Sc3GaO6 (space group Cmc21) was studied in r²SCAN (remark: signs depend on the cell's orientation), where its ions' part of the Pockels coefficient (r33) equals 2.28 pm/V, its ions' part of the Pockels coefficient (r23) equals -0.71 pm/V, its ions' part of the Pockels coefficient (r13) equals -0.52 pm/V, its ions' part of the Pockels coefficient (r51) equals -0.49 pm/V and its ions' part of the Pockels coefficient (r42) equals -0.31 pm/V.

monoclinic CsTi3O(PO4)(P2O7)2 (space group Cm) was studied in r²SCAN (remark: signs depend on the cell's orientation), where its ions' part of the Pockels coefficient (r11) equals -2.99 pm/V, its ions' part of the Pockels coefficient (r21) equals 2.21 pm/V, its ions' part of the Pockels coefficient (r42) equals -2.65 pm/V, its ions' part of the Pockels coefficient (r62) equals 1.62 pm/V, its ions' part of the Pockels coefficient (r23) equals -0.74 pm/V and its ions' part of the Pockels coefficient (r51) equals -0.64 pm/V.

Within r²SCAN, trigonal rubidium vanadium oxide (Rb3V5O14) (space group P31m) (remark: signs depend on the cell's orientation) is found to have an ions' part of the Pockels coefficient (r51) of 11.2 pm/V, an ions' part of the Pockels coefficient (r13) of 1.72 pm/V, an ions' part of the Pockels coefficient (r11) of -1.41 pm/V and an ions' part of the Pockels coefficient (r33) of -1.06 pm/V.

Within r²SCAN and r²SCAN+rVV10, Cd3ZnTe4 (space group I-42m) (remark: signs depend on the cell's orientation) is found to have an ions' part of the Pockels coefficient (r41) of 0.59 pm/V and an ions' part of the Pockels coefficient (r63) of 0.58 pm/V.

Within r²SCAN and r²SCAN+rVV10, rhombohedral CuAlP2S6 (space group R3) (remark: signs depend on the cell's orientation) is found to have an ions' part of the Pockels coefficient (r33) of 1.21 pm/V, an ions' part of the Pockels coefficient (r22) of -0.12 pm/V, an ions' part of the Pockels coefficient (r11) of 0.01 pm/V, an ions' part of the Pockels coefficient (r51) of -0.10 pm/V, an ions' part of the Pockels coefficient (r13) of -0.10 pm/V and an ions' part of the Pockels coefficient (r41) of -0.02 pm/V.

Within r²SCAN, orthorhombic ordered Cd0.5Zn0.5S (space group Pmc21) (remark: signs depend on the cell's orientation) is found to have an ions' part of the Pockels coefficient (r33) of -0.87 pm/V, an ions' part of the Pockels coefficient (r23) of 0.58 pm/V, an ions' part of the Pockels coefficient (r42) of 0.41 pm/V, an ions' part of the Pockels coefficient (r51) of 0.53 pm/V and an ions' part of the Pockels coefficient (r13) of 0.41 pm/V.

tetragonal CuAlGeS4 (space group I-4) was studied in r²SCAN (remark: signs depend on the cell's orientation), where its ions' part of the Pockels coefficient (r41) equals 1.01 pm/V, its ions' part of the Pockels coefficient (r63) equals 0.29 pm/V, its ions' part of the Pockels coefficient (r51) equals -0.21 pm/V and its ions' part of the Pockels coefficient (r13) equals 0.14 pm/V.

monoclinic Mg3Se2S (space group Cc) was studied in r²SCAN and r²SCAN+rVV10 (remark: signs depend on the cell's orientation), where its ions' part of the Pockels coefficient (r21) equals -0.56 pm/V, its ions' part of the Pockels coefficient (r33) equals -0.77 pm/V, its ions' part of the Pockels coefficient (r62) equals -0.55 pm/V, its ions' part of the Pockels coefficient (r11) equals 0.54 pm/V, its ions' part of the Pockels coefficient (r13) equals 0.39 pm/V and its ions' part of the Pockels coefficient (r23) equals 0.39 pm/V.

Within r²SCAN and r²SCAN+rVV10, Ag2SiSe3 (space group Cmc21) (remark: signs depend on the cell's orientation) is found to have an ions' part of the Pockels coefficient (r51) of 2.20 pm/V, an ions' part of the Pockels coefficient (r13) of 1.27 pm/V, an ions' part of the Pockels coefficient (r33) of -1.50 pm/V, an ions' part of the Pockels coefficient (r23) of 0.98 pm/V and an ions' part of the Pockels coefficient (r42) of 0.39 pm/V.

triclinic ordered Ge0.1875Si0.8125 (space group P1) was studied in r²SCAN (remark: signs depend on the cell's orientation), where its ions' part of the Pockels coefficient (r33) equals 0.00 pm/V, its ions' part of the Pockels coefficient (r22) equals 0.00 pm/V, its ions' part of the Pockels coefficient (r61) equals 0.00 pm/V, its ions' part of the Pockels coefficient (r12) equals 0.00 pm/V, its ions' part of the Pockels coefficient (r51) equals 0.00 pm/V and its ions' part of the Pockels coefficient (r43) equals 0.00 pm/V.

Within r²SCAN, trigonal Ca3ZnGe5O14 (space group P321) (remark: signs depend on the cell's orientation) is found to have an ions' part of the Pockels coefficient (r11) of 2.55 pm/V and an ions' part of the Pockels coefficient (r41) of -1.89 pm/V.

Within r²SCAN, half-Heusler ZrRuTe (remark: signs depend on the cell's orientation) is found to have an ions' part of the Pockels coefficient (r41) of -1.72 pm/V.

Within r²SCAN, monoclinic germania (space group Cc) (remark: signs depend on the cell's orientation) is found to have an ions' part of the Pockels coefficient (r11) of -0.75 pm/V, an ions' part of the Pockels coefficient (r53) of 0.29 pm/V, an ions' part of the Pockels coefficient (r21) of 0.07 pm/V, an ions' part of the Pockels coefficient (r31) of -0.07 pm/V, an ions' part of the Pockels coefficient (r23) of 0.28 pm/V and an ions' part of the Pockels coefficient (r42) of 0.03 pm/V.

Within r²SCAN, LiGaSi (space group F-43m) (remark: signs depend on the cell's orientation) is found to have an ions' part of the Pockels coefficient (r41) of 0.49 pm/V.

monoclinic calcium amidoborane (space group C2) was studied in r²SCAN and r²SCAN+rVV10 (remark: signs depend on the cell's orientation), where its ions' part of the Pockels coefficient (r22) equals -0.96 pm/V, its ions' part of the Pockels coefficient (r61) equals -0.51 pm/V, its ions' part of the Pockels coefficient (r12) equals 0.45 pm/V, its ions' part of the Pockels coefficient (r63) equals 0.28 pm/V, its ions' part of the Pockels coefficient (r41) equals 0.14 pm/V and its ions' part of the Pockels coefficient (r43) equals 0.05 pm/V.

monoclinic Al3AsTe3 (space group Cm) was studied in r²SCAN and r²SCAN+rVV10 (remark: signs depend on the cell's orientation), where its ions' part of the Pockels coefficient (r42) equals 0.44 pm/V, its ions' part of the Pockels coefficient (r23) equals -0.05 pm/V, its ions' part of the Pockels coefficient (r31) equals 0.18 pm/V, its ions' part of the Pockels coefficient (r53) equals -0.16 pm/V, its ions' part of the Pockels coefficient (r21) equals 0.29 pm/V and its ions' part of the Pockels coefficient (r62) equals 0.08 pm/V.

Within r²SCAN, orthorhombic silicon dioxide (space group C2221) (remark: signs depend on the cell's orientation) is found to have an ions' part of the Pockels coefficient (r41) of 0.06 pm/V, an ions' part of the Pockels coefficient (r63) of 0.03 pm/V and an ions' part of the Pockels coefficient (r52) of 0.01 pm/V.

In2Te2Se (space group I41md) was studied in r²SCAN and r²SCAN+rVV10 (remark: signs depend on the cell's orientation), where its ions' part of the Pockels coefficient (r33) equals -0.68 pm/V, its ions' part of the Pockels coefficient (r13) equals 0.62 pm/V and its ions' part of the Pockels coefficient (r51) equals -0.93 pm/V.

Within r²SCAN, Sr2MgZrS5 (space group Cmc21) (remark: signs depend on the cell's orientation) is found to have an ions' part of the Pockels coefficient (r51) of 4.42 pm/V, an ions' part of the Pockels coefficient (r33) of 2.85 pm/V, an ions' part of the Pockels coefficient (r23) of 1.90 pm/V, an ions' part of the Pockels coefficient (r13) of 0.69 pm/V and an ions' part of the Pockels coefficient (r42) of 0.70 pm/V.

Within r²SCAN, ZrMo2O8 (space group Pmn21) (remark: signs depend on the cell's orientation) is found to have an ions' part of the Pockels coefficient (r23) of 3.22 pm/V, an ions' part of the Pockels coefficient (r33) of 1.01 pm/V, an ions' part of the Pockels coefficient (r42) of 1.49 pm/V, an ions' part of the Pockels coefficient (r13) of 0.61 pm/V and an ions' part of the Pockels coefficient (r51) of -0.01 pm/V.

Within r²SCAN, tetragonal zirconium platinum aluminum antimonide (Zr2Pt2AlSb) (space group I-42d) (remark: signs depend on the cell's orientation) is found to have an ions' part of the Pockels coefficient (r41) of 0.42 pm/V and an ions' part of the Pockels coefficient (r63) of 0.50 pm/V.

tetragonal zinc gallium aluminum selenide (ZnGaAlSe4) (space group I-4) was studied in r²SCAN (remark: signs depend on the cell's orientation), where its ions' part of the Pockels coefficient (r63) equals -0.10 pm/V, its ions' part of the Pockels coefficient (r41) equals 0.00 pm/V, its ions' part of the Pockels coefficient (r13) equals 0.08 pm/V and its ions' part of the Pockels coefficient (r51) equals 0.11 pm/V.

Within r²SCAN, tetragonal CsPO2N2H4 (space group P43212) (remark: signs depend on the cell's orientation) is found to have an ions' part of the Pockels coefficient (r41) of 0.06 pm/V.

Within r²SCAN and r²SCAN+rVV10, AgBiSeS (space group P63mc) (remark: signs depend on the cell's orientation) is found to have an ions' part of the Pockels coefficient (r51) of 1.09 pm/V, an ions' part of the Pockels coefficient (r33) of 0.72 pm/V and an ions' part of the Pockels coefficient (r13) of -1.58 pm/V.

Within r²SCAN, orthorhombic Cu3VSe2S2 (space group Cmm2) (remark: signs depend on the cell's orientation) is found to have an ions' part of the Pockels coefficient (r33) of -0.05 pm/V, an ions' part of the Pockels coefficient (r23) of -0.09 pm/V, an ions' part of the Pockels coefficient (r51) of 0.14 pm/V, an ions' part of the Pockels coefficient (r42) of -0.23 pm/V and an ions' part of the Pockels coefficient (r13) of 0.40 pm/V.

rhombohedral lanthanum yttrium scandium selenide (LaY2ScSe6) (space group R3) was studied in r²SCAN and r²SCAN+rVV10 (remark: signs depend on the cell's orientation), where its ions' part of the Pockels coefficient (r13) equals 0.91 pm/V, its ions' part of the Pockels coefficient (r22) equals 0.72 pm/V, its ions' part of the Pockels coefficient (r11) equals -0.65 pm/V, its ions' part of the Pockels coefficient (r33) equals 0.35 pm/V, its ions' part of the Pockels coefficient (r51) equals 0.17 pm/V and its ions' part of the Pockels coefficient (r41) equals -0.04 pm/V.

orthorhombic sodium platinum selenide (Na2PtSe2) (space group Cmc21) was studied in r²SCAN (remark: signs depend on the cell's orientation), where its ions' part of the Pockels coefficient (r51) equals -0.54 pm/V, its ions' part of the Pockels coefficient (r33) equals 3.43 pm/V, its ions' part of the Pockels coefficient (r13) equals 0.25 pm/V, its ions' part of the Pockels coefficient (r23) equals -1.50 pm/V and its ions' part of the Pockels coefficient (r42) equals 0.07 pm/V.

tetragonal LiHgPO4 (space group P-421m) was studied in r²SCAN (remark: signs depend on the cell's orientation), where its ions' part of the Pockels coefficient (r41) equals 1.63 pm/V and its ions' part of the Pockels coefficient (r63) equals 0.27 pm/V.

Within r²SCAN, CsNa2Be6(BO3)5 (space group C2) (remark: signs depend on the cell's orientation) is found to have an ions' part of the Pockels coefficient (r22) of 0.12 pm/V, an ions' part of the Pockels coefficient (r43) of -0.03 pm/V, an ions' part of the Pockels coefficient (r32) of -0.07 pm/V, an ions' part of the Pockels coefficient (r61) of -0.20 pm/V, an ions' part of the Pockels coefficient (r63) of 0.02 pm/V and an ions' part of the Pockels coefficient (r52) of 0.00 pm/V.

tetragonal ordered BeTe0.5S0.5 (space group I-42d) was studied in r²SCAN (remark: signs depend on the cell's orientation), where its ions' part of the Pockels coefficient (r63) equals -0.80 pm/V and its ions' part of the Pockels coefficient (r41) equals -0.73 pm/V.

Within r²SCAN, orthorhombic Ba5HfN4F2 (space group Amm2) (remark: signs depend on the cell's orientation) is found to have an ions' part of the Pockels coefficient (r42) of 6.11 pm/V, an ions' part of the Pockels coefficient (r23) of 4.63 pm/V, an ions' part of the Pockels coefficient (r51) of -3.41 pm/V, an ions' part of the Pockels coefficient (r33) of -3.96 pm/V and an ions' part of the Pockels coefficient (r13) of -0.71 pm/V.

orthorhombic BaSi6ON8 (space group Imm2) was studied in r²SCAN (remark: signs depend on the cell's orientation), where its ions' part of the Pockels coefficient (r23) equals 0.65 pm/V, its ions' part of the Pockels coefficient (r42) equals 0.59 pm/V, its ions' part of the Pockels coefficient (r33) equals 0.96 pm/V, its ions' part of the Pockels coefficient (r51) equals -0.39 pm/V and its ions' part of the Pockels coefficient (r13) equals -0.09 pm/V.